First-principles data

Crystal; Space group; Case; Method; Remark; Result
TiWCoPt; Pmmm; -; GGA-PBEsol; -; density of states N(E) averaged over approximately EF ± 0.4 eV 0.877 states/eV per atom
K2VBr6; C2/m, monoclinic; (0 0 1) surface plane, 11.8 Å film; r2SCAN+D3(BJ)-ATM; -; electron affinity χ 5.53 eV
La6C2N; C2/m; (010) surface, 5.5 Å film; MVS; -; vacuum work function 2.59 eV
Ti2AlC; R-3m; neutral Ti-on-Al antisite, 28-atom cell, from the pure elements; PET-OMAD-S (machine-learned potential); -; defect formation enthalpy ΔHf 0.90 eV
CsZnAs; C2/m; -; LDA+U; doubtful; orientationally averaged effective hole mass (harmonic average) 0.300 m0
half-Heusler HfPtPb; -; -; vdW-DF-C09; -; orientationally averaged effective hole mass (harmonic average) 0.282 m0
Ni5Cu; P4/mmm, tetragonal; (1 1 0) surface plane, 3.5 Å film; HSE12s; doubtful: the cells may be in different spin or electronic states, so their differences needn't come from the stated change; "density of states N(E) averaged over approximately EF ± 0.2 eV 0.201 states/eV per atom; spin polarization near the Fermi level 3.36 %; maximum local spin moment 1.053 μB"
Mo2CrMn3; R-3m, rhombohedral; vanadium-on-Cr substitution, 1 in 4; r²SCAN; -; density of states N(E) averaged over approximately EF ± 0.4 eV 1.260 states/eV per atom
Bi2Ge3O9; P6_3/m, hexagonal; -; r2SCAN+rVV10; -; formation energy from the elements -1.70 eV per atom
MgHfAs2; R-3m, rhombohedral; (11-20) surface plane, 11.4 Å film; r²SCAN; -; IP 4.43 eV
ZrNiSi2; Cmcm, orthorhombic; Co-on-Ni substitution, 1 in 8; HSE; -; density of states N(E) averaged over approximately EF ± 0.4 eV 0.181 states/eV per atom
ScBiO4; P2/c; (001) surface, 10.6 Å film; HSE; -; surface energy 1.28 J m⁻²
Hf5Te4; I4/m, tetragonal; (1 1 0) surface plane, 15.0 Å film; r²SCAN; -; "mean nearest-neighbor separation 2.890 Å; film thickness measured between the outermost atomic centers 12.71 Å; minimum interatomic distance 2.864 Å"
Pd2Al; Pnma; (001) surface, 15.6 Å film; GGA-PBEsol; -; surface energy 1.91 J m⁻²
spinel germanium nitride; -; W-on-Ge substitution (6-fold site), 1 in 24; r²SCAN; -; substitutional energy 1.32 eV
SnGe2Si5; Pmm2; -; LDA; -; "theoretical largest energy gap near the Fermi level 0.272 eV; theoretical highest occupied to lowest unoccupied eigenvalue gap 0.272 eV"